Simulation summary

When CSe2 [P42/mnm] (+2.25% shear strain between [110] and [001]) is calculated with PBEsol+D3, the conduction-band effective mass is 0.82 mₑ.
When GaBr2I [P63/mmc] is calculated with GGA-PBEsol (remark: doubtful: it relaxed to a cell whose proportions differ from the given one's by over 8%), the conduction-band effective mass is 0.49 mₑ.